We ran r²SCAN on Mg8CuIn2 (space group Immm) and found that its states at the Fermi level is 0.33 per eV per atom. We ran r²SCAN on Mn12P7Zr2 (space group P-6) and found that its states at the Fermi level is 0.36 per eV per atom. We ran r²SCAN on AuMg6Pt (space group R-3m) and found that its states at the Fermi level is 0.27 per eV per atom. We ran r²SCAN on Fr2Tl3Sb (space group C2/c) and found that its states at the Fermi level is 0.36 per eV per atom. When P2Si2Ti5 (space group Cmce) is calculated with r²SCAN, the states at the Fermi level is 0.31 per eV per atom. We ran r²SCAN on Ga4Zn5 (space group I4/mmm) and found that its states at the Fermi level is 0.35 per eV per atom. When Sc2W3Ge4 (space group P21/c) is calculated with r²SCAN, the states at the Fermi level is 0.34 per eV per atom. When In2Pd9Ta (space group P4/mmm) is calculated with r²SCAN, the states at the Fermi level is 0.25 per eV per atom.